Ca$_2$Rh [#139]
functional: DFT-PBEsol
lowest optical phonon frequency at Γ (imaginary shown as negative): 104.5 cm^-1

Cu$_4$P$_2$O$_9$ [#62], same cell size and shape as Ni$_4$P$_2$O$_9$
functional: MACE-MPA-0 (machine-learned potential)
lowest optical phonon frequency at Γ (imaginary shown as negative): -29.52 cm^-1

Mg$_6$TiO$_8$ [#225], +2% [001] uniaxial strain, lateral dimensions fixed
functional: rigid-ion Morse (force field)
lowest optical phonon frequency at Γ (imaginary shown as negative): 145.0 cm^-1

cadmium metavanadate [#38]
functional: DFT-PBEsol
lowest optical phonon frequency at Γ (imaginary shown as negative): 43.05 cm^-1
one-third of the trace of the high-frequency dielectric tensor: 3.778
direction-averaged n(0): 1.944

Ca2LaBiO6 [R-3]
functional: DFT (r2SCAN)
lowest optical phonon frequency at Γ (imaginary shown as negative): 126.6 cm^-1

Y$_3$O$_2$ [#166]
functional: DFT-PBEsol
lowest optical phonon frequency at Γ (imaginary shown as negative): 82.23 cm^-1

Ni$_3$AgCu$_2$ [#156]
functional: EAM (force field)
lowest optical phonon frequency at Γ (imaginary shown as negative): 43.90 cm^-1

CoPdNi5 [Imm2]
functional: PET-OMat-S (machine-learned potential)
lowest optical phonon frequency at Γ (imaginary shown as negative): 85.69 cm^-1

Ti$_3$MnS$_6$ [#148]
functional: MACE-MPA-0 (machine-learned potential)
lowest optical phonon frequency at Γ (imaginary shown as negative): 127.7 cm^-1

Co$_2$PtCu [#47]
functional: DFT-PBEsol
lowest optical phonon frequency at Γ (imaginary shown as negative): 110.3 cm^-1

Mg$_5$S$_2$SeTe$_2$ [#8]
functional: PET-OMAD-S (machine-learned potential)
lowest optical phonon frequency at Γ (imaginary shown as negative): 42.80 cm^-1

21H-carborundum
functional: DFT (r2SCAN)
lowest optical phonon frequency at Γ (imaginary shown as negative): 46.08 cm^-1
one-third of the trace of the high-frequency dielectric tensor: 6.597
direction-averaged n(0): 2.568
birefringence Δn (n$_e$ − n$_o$): 0.034
experiment: SiC (hexagonal (synthetic moissanite), P63mc): size of the birefringence 0.043 (single crystal, at 589 nm); SiC (moissanite, P63mc): refractive index 2.67; SiC (zincblende, F-43m): electronic permittivity 6.48

Rb$_2$LiNF$_6$ [#225]
functional: PET-MAD-S 1.6 (machine-learned potential)
lowest optical phonon frequency at Γ (imaginary shown as negative): -337.7 cm^-1

carbon dioxide [#62], external pressure of 3 GPa
functional: HSE06+D3
lowest optical phonon frequency at Γ (imaginary shown as negative): 65.49 cm^-1

Sc4Co [I4/m]
functional: PET-OMat-S (machine-learned potential)
lowest optical phonon frequency at Γ (imaginary shown as negative): 77.79 cm^-1

HgZnS2 [R3m]
functional: AM05
lowest optical phonon frequency at Γ (imaginary shown as negative): 44.20 cm^-1

Ba$_4$NiTaO$_8$ [#65]
functional: SevenNet-0 (machine-learned potential)
lowest optical phonon frequency at Γ (imaginary shown as negative): 74.62 cm^-1

NiAgIr$_3$ [#8]
functional: MACE-MPA-0 (machine-learned potential)
lowest optical phonon frequency at Γ (imaginary shown as negative): 82.57 cm^-1

C$_{18}$H$_{12}$Br$_4$ [#2]
functional: r2SCAN+D3(BJ)
lowest optical phonon frequency at Γ (imaginary shown as negative): 31.87 cm^-1

MgYIr$_4$ [#216]
functional: DFT-PBEsol
lowest optical phonon frequency at Γ (imaginary shown as negative): 41.73 cm^-1

Au$_3$Ge [#139]
functional: DFT-PBEsol
lowest optical phonon frequency at Γ (imaginary shown as negative): 60.16 cm^-1

Cu3Ag2In [C2]
functional: SevenNet-0 (machine-learned potential)
remark: doubtful: it relaxed to a cell whose proportions differ from the given one's by over 8%
lowest optical phonon frequency at Γ (imaginary shown as negative): 45.92 cm^-1

Sr$_2$RhZnN [#123]
functional: DFT-PBEsol
lowest optical phonon frequency at Γ (imaginary shown as negative): 31.93 cm^-1

AgCu$_4$CoSn$_2$ [#25]
functional: PET-OMat-S (machine-learned potential)
lowest optical phonon frequency at Γ (imaginary shown as negative): 50.28 cm^-1

TiPdSi [#189]
functional: DFT-PBEsol
lowest optical phonon frequency at Γ (imaginary shown as negative): 106.0 cm^-1

Y$_2$PdMn$_3$Ga$_4$ [#115]
functional: DFT-PBEsol
lowest optical phonon frequency at Γ (imaginary shown as negative): 68.01 cm^-1

TaTiRu$_2$ [#123]
functional: PET-OMat-S (machine-learned potential)
lowest optical phonon frequency at Γ (imaginary shown as negative): 129.6 cm^-1

Fe$_5$Pt$_4$Ni [#47]
functional: MACE-MPA-0 (machine-learned potential)
lowest optical phonon frequency at Γ (imaginary shown as negative): 44.19 cm^-1

Na2HgGeS4 [I-42m]
functional: DFT-PBEsol
lowest optical phonon frequency at Γ (imaginary shown as negative): 43.26 cm^-1

BaSrZn$_2$Sn$_2$ [#164]
functional: MACE-MPA-0 (machine-learned potential)
lowest optical phonon frequency at Γ (imaginary shown as negative): 49.60 cm^-1

Y$_2$Au$_5$P$_2$ [#123]
functional: PET-OMat-S (machine-learned potential)
lowest optical phonon frequency at Γ (imaginary shown as negative): -35.39 cm^-1

LiLaTe$_2$ [#166]
functional: DFT-PBEsol
lowest optical phonon frequency at Γ (imaginary shown as negative): 90.52 cm^-1